Computed values

| Formula | Space group | Theory | Result |
|---|---|---|---|
| Pb6PoS5 | C2/m | r2SCAN+rVV10 | VBM-referenced center of mass of the occupied S 3p partial DOS -2.74 eV |
| NaTl3VCl6 | R-3m | r2SCAN+U+rVV10 | VBM-referenced center of mass of the occupied Cl 3p partial DOS -3.25 eV |